When polar o-HfO2 with 12.5% of the cations replaced by Ti ((111) film at +2% biaxial strain, one quasi-random Hf28Ti4O64 cell, uniform polarization reversal with oxygen crossing the cation planes, through Pbcm) is calculated with r2SCAN+rVV10, the volume per cation site (at the transition state) is 32.74 Å³ and the computed band gap (at the transition state) is 3.29 eV.
We ran r2SCAN+rVV10 on polar orthorhombic (Pca21) Hf0.5Zr0.5O2 with La on 6.25% of the cation sites and W on 3.12% of the cation sites (stress-free, one quasi-random Zr15Hf14La2WO64 cell, uniform polarization reversal with oxygen crossing the cation planes, through Pbcm) and found that its volume per cation site (at the transition state) is 33.47 Å³ and its computed band gap (at the transition state) is 2.86 eV.
We ran r2SCAN+rVV10 on selenium-substituted Zn0.67Mg0.33O in the layered hexagonal structure held planar, with 4.17% of anion sites occupied by Se (stress-free, one quasi-random Zn32Mg16O46Se2 cell) and found that its volume per cation site is 23.07 Å³ and its c/a ratio is 1.287.
We ran r2SCAN+rVV10 on zinc blende BeO doped with 50% Zn on the cation sites (stress-free, one quasi-random Be24Zn24O48 cell) and found that its volume per cation site is 18.04 Å³.
We ran r2SCAN+rVV10 on wz-GaN:Zn,Hf with 8.33% Zn and 8.33% Hf as percentages of all cation sites ((0001) film at +2% biaxial strain, one quasi-random Ga40Zn4Hf4N48 cell, uniform polarization reversal through the layered hexagonal structure) and found that its volume per cation site (at the transition state) is 22.61 Å³, its c/a ratio (at the transition state) is 1.474 and its computed band gap (at the transition state) is 1.79 eV.
We ran r2SCAN+rVV10 on the nonpolar orthorhombic Pbcn polymorph of Hf0.5Zr0.5O2 in which Sc occupies 3.12% of the metal positions and F occupies 1.56% of the anion positions (stress-free, one quasi-random Zr16Hf15ScO63F cell) and found that its volume per cation site is 36.67 Å³.
We ran r2SCAN+rVV10 on polar orthorhombic (Pca21) HfO2 with Al on 12.5% of the cation sites and W on 6.25% of the cation sites (stress-free, one quasi-random Hf26Al4W2O64 cell, uniform polarization reversal with the polar and spacer layers swapping roles) and found that its volume per cation site (at the transition state) is 33.77 Å³ and its computed band gap (at the transition state) is 3.01 eV.
When wurtzite ZnO doped with 25% Cd on the cation sites ((0001) film at 0% biaxial strain, one quasi-random Zn36Cd12O48 cell) is calculated with r2SCAN+rVV10, the volume per cation site is 25.30 Å³, the c/a ratio is 1.598, the mean internal parameter u is 0.3824 and the mean in-plane stress (positive if tensile) is 0.0 GPa.
We ran r2SCAN+rVV10 on (La, Ta)-codoped t-Hf0.5Zr0.5O2 (P42/nmc) with dopants on 6.25% and 6.25% of cation sites, respectively (clamped to the polar phase's (001) plane at +2% biaxial strain, in its own lowest orientation, one quasi-random Hf14Zr14La2Ta2O64 cell) (remark: the tetragonal cell is distorted, and is tetragonal only on average) and found that its volume per cation site is 35.55 Å³ and its mean in-plane stress (positive if tensile) is -0.1 GPa.
We ran r2SCAN+rVV10 on Li/Si co-substituted AlN in the layered hexagonal phase, kept flat, with cation-site fractions of 8.33% and 16.7%, respectively (stress-free, one quasi-random Al36Si8Li4N48 cell) and found that its volume per cation site is 18.99 Å³ and its c/a ratio is 1.248.
When polar orthorhombic (Pca21) HfO2 with N on 3.12% of the anion sites and compensating vacancies on 1.56% of the O sites (clamped to the polar phase's (001) plane at -2% biaxial strain, in its own lowest orientation, Hf32O61N2 cell) is calculated with r2SCAN+rVV10, the volume per cation site is 33.08 Å³ and the mean in-plane stress (positive if tensile) is -1.5 GPa.
We ran r2SCAN+rVV10 on Hf0.75Zr0.25O2 in the orthorhombic Pbcn structure with 6.25% Ge substitution on the cation sublattice (stress-free, one quasi-random Hf23Zr7Ge2O64 cell) and found that its volume per cation site is 35.72 Å³.